DFT results

orthorhombic ordered W0.25Mo0.75Se2 (Imm2, No. 44), neutral W_Mo (site 2 of 2), 24 atoms/cell; GFN1-xTB (tight binding) (remark: doubtful: it relaxed to a cell whose proportions differ from the given one's by over 8%); calculated largest gap near E_F: 1.198 eV; calculated gap between the highest occupied and lowest unoccupied levels: 1.198 eV
orthorhombic Co7CuAg2 intermetallic (Amm2, No. 38); r²SCAN; avg. distance from Cu to its 10 NNs: 2.496 Å